DFT results

Compound  Symmetry  System  Method  Remark  Result
reaction Co(iPr-amd)2* → Co(CH3CH(CH3)NC(CH3)NC(CH3)CH3)(iPr-amd)* + H* on Co/Si-terminated CoSi(100) precovered with 2.6 CH3 per nm²  -  1.56 nm² cell, iPr-amd: N,N'-diisopropylacetamidinate  optB88-vdW//rev-vdW-DF2  the same calculation in rev-vdW-DF2 missed its lab check on clean surfaces' barriers; the barrier may be far too high, as the path may not begin at the reactant's lowest pose; it binds differently on the clean surface  ΔΔE_TS (covered − clean, each vs. gas phase) 1.02 eV
O vacancy with added H near the amorphous ZrO₂/amorphous Al₂O₃ interface  -  1.9 Å into the a-Al₂O₃ from interface 1  HISS  one site in one model; a lower structure may be missing; the passivant doesn't stay bonded at the defect; includes a wider rearrangement of the stack; not checked against measurements  binding energy of H relative to a free H atom (positive if bound), Fermi level at the VBM of amorphous ZrO₂ 5.83 eV; energy required to remove the H atom to a free atom, with the Fermi level at midgap of amorphous ZrO₂ 2.90 eV
amorphous SiO₂ terminated with free OH groups at 1.4 per nm²  -  etch step (*O)Si(OH)3 + H2O(g) + H2O(g) → *OH + H2O(g) + Si(OH)4(g) (H2O breaking the last Si-O back bond, with a second H2O as the proton's relay; once the site has reacted with 2 H2O), reacting Si initially has O nearest neighbors at 1.62, 1.62, 1.63 and 1.64 Å and loses its bond to the one at 1.64 Å, 1.45 nm² cell  r2SCAN+rVV10  one patch of a glass that a learned potential made; one site of one small amorphous model; the surface is metastable, as it has a lower form  E_HOMO − E_vac of the slab before reaction -7.96 eV; E_LUMO − E_vac of the slab before reaction -2.33 eV; change in outward dipole moment per cell from the initial surface to the transition state 0.57 e Å
a-InGaZnO (In:Ga:Zn = 2:1:2)  -  O atom (bonded to 3 In and 1 Zn; 3.20 Å from the defect) at interstitial H (charge +1; as a hydroxyl; nearest metals Zn at 2.5 Å, Zn at 2.6 Å, In at 2.8 Å, In at 2.8 Å and In at 3.2 Å)  DFT (r2SCAN)  not checked against measurements; a learned potential made the glass; includes a lasting rearrangement of the glass; without the cell's charged background, about 0.2 eV higher per unit of positive charge; with the core hole its sign may differ  O 1s binding energy shift in the initial-state approximation, relative to the O mean in the pristine film 0.19 eV; change in the atom's initial-state O 1s binding energy on introducing the defect 0.33 eV
ordered In₀.₂₅Al₀.₇₅As  P-43m  P at an interstitial site, ordered phase of the alloy  DD-RSH-CAM  a lower state may be missing; this method missed its lab check  (1+/1-) transition level above the valence band 1.30 eV; (1+/1-) transition level below the conduction band 0.95 eV
interstitial O in amorphous In-Zn-O with an In/Zn atomic ratio of 1/3  -  site whose q = 0 relaxed structure is a peroxide, cation distances 1.98 Å (Zn) and 2.00 Å (Zn) for one O, 1.99 Å (Zn) and 2.14 Å (In) for the other  HSE06 (relaxed in HSE06)  a learned potential made the glass; not checked against measurements, and a related check on crystals missed; the RPA puts such levels lower in energy; one site in one model; includes a lasting rearrangement of the glass  (0/2-) transition level below the conduction band 0.56 eV
rutile SnO2  P42/mnm  Y on Sn's site, charge 0, spin 1/2, about Cs symmetry, nucleus: Sn with 6 O at 2.06 to 2.08 Å, 3.63 Å from the atom with the most spin  hybrid DFT (HSE06)  the isotropic part lacks core polarization  a_iso(¹¹⁹Sn) 13.3 MHz; axial component b of the tin-119 hyperfine tensor (A∥ = A_iso + 2b) -0.47 MHz
cubic zinc selenide  -  pair made of an In atom occupying a Zn lattice site and H at an interstitial site, charge 0, atom: Se with 3 Zn at 2.46 Å and 1 In at 2.84 Å, 2.8 Å from the defect  HSE06 ΔSCF on r2SCAN geometries  such values missed their lab check, which had only other elements  Se 3d binding energy shift with respect to the pristine bulk -0.06 eV
the aqueous cleavage of the Si-N bond of SiF3-NHSiH3 (a cluster model of silicon nitride) by OH⁻  -  6 further explicit waters, etchant at 1 mol/L, associative path  ωB97M-V/SMD//B3LYP-D4  this method missed its lab check  free energy of adduct intermediate IM3 with respect to the isolated reactants at 25 °C -80.1 kJ mol⁻¹; fourth transition-state free energy with respect to infinitely separated reactants (silicon–nitrogen bond cleavage, 25 °C) -70.1 kJ mol⁻¹; Gibbs free energy of the product complex relative to the separated reactants at 25 °C -98.4 kJ mol⁻¹
reaction 5 Mo((CH3)3CN)2(N(CH3)2)2(g) + 3/2 Si2Cl6(g) → Mo5Si3(s) + 10 CH3C(CH2)CH3(g) + 10 CH3NCH2(g) + 11/2 H2(g) + 5 N2(g) + 9 HCl(g)  -  -  optB88-vdW//rev-vdW-DF2  this method missed its lab check, putting depositions too far uphill  electronic energy change of the reaction, ΔE 24.65 eV; Gibbs free energy of reaction at 200 °C and 1 bar partial pressure of each gas -2.51 eV; Gibbs free energy of reaction at 300 °C and 1 bar partial pressure of each gas -7.37 eV; Gibbs free energy of reaction at 400 °C and 1 bar partial pressure of each gas -12.24 eV
NF₃/GaAs(110), clean surface  -  0.74 intact molecules per nm²  HSE06-D3//r2SCAN+rVV10  the same calculation in r2SCAN+rVV10 missed its lab check; at best metastable, as a reacted form is lower in r2SCAN+rVV10  adsorbate binding energy Eb (more negative = stronger binding) -0.19 eV
fourth transition state in the aqueous cleavage of the Si-N bond of SiF3-N(SiH3)2 (a cluster model of silicon nitride) by water  -  4 further explicit waters, in pure water, associative path; at this point: Si-N breaks  B3LYP-D4/C-PCM  -  Si–N(leaving group) distance 2.591 Å; magnitude of the imaginary vibrational frequency 102 cm-1
beta-silicon carbide  -  pair made of a N atom occupying a C lattice site and H at an interstitial site, 3C polytype, charge 0, C2v symmetry  HSE06 at r2SCAN's lattice  -  average distance between the defect H atom and 2 neighboring Si atoms 1.702 Å; average distance between the defect N atom and 2 neighboring Si atoms 1.854 Å
the reaction CH2CNCH* → CH2CN* + CH* on Co/Si-terminated CoSi2(110)  -  -  r2SCAN+rVV10//rev-vdW-DF2  not checked against measurements  ΔrE for separately adsorbed species -0.05 eV
amorphous Ga-Zn mixed oxide with a molar Ga-to-Zn ratio of 1:5  -  Ga atom (neighbours O at 1.85, 1.86 and 1.88 Å; nearest metal Zn at 2.89 Å; 1.75 Å from the defect) with the most spin in its sphere at an O vacancy with one H 2.4 Å away (charge 0; as H on metal; the missing O was bonded to 1 Ga and 3 Zn; the metals nearest to the vacant site are Ga at 1.7 Å, Zn at 2.1 Å, Zn at 2.1 Å, Zn at 2.5 Å and Ga at 3.2 Å)  LAK on r2SCAN geometries  a learned potential made the glass; this form is never the stable one in HSE06  s contribution to the local spin moment in the PAW sphere 0.116 electrons; atomic p spin population (PAW sphere) 0.115 electrons; l = 2 spin population in the atom's PAW augmentation sphere 0.002 electrons
dissociation step H₂(a) → 2 H(a) over Ru(10-15) with an acac surface density of 2.4 nm⁻²  -  1.69 nm² cell, acac: acetylacetonate  rev-vdW-DF2  this method missed its lab check on clean surfaces' barriers; it may split as it lands  energy barrier for the surface reaction from the adsorbed initial state 0.07 eV